First-principles data

* amorphous oxide with a metal composition of In:Ga:Zn = 2:3:1, Ga atom (bonded to 4 O; 3.45 Å from the defect) at interstitial H (charge -1; as a hydroxyl; nearest metals Ga at 2.4 Å, Ga at 2.5 Å, In at 2.6 Å, Ga at 2.7 Å and In at 2.9 Å): LAK on r2SCAN geometries (remark: such values missed their lab check; a learned potential made the glass; it may ionize in a larger cell; metals trap two of the electrons, and in HSE06 such forms are almost never as stable as charge +1) ⁷¹Ga quadrupole coupling C_Q (eQV_zz/h) -10.3 MHz
* titanium(IV) oxide in P4₂/mnm, rutile-type structure, in tension along [100], other stresses relaxed: DFT (r2SCAN) [010] lateral strain at a longitudinal tensile strain of 1% -0.6 %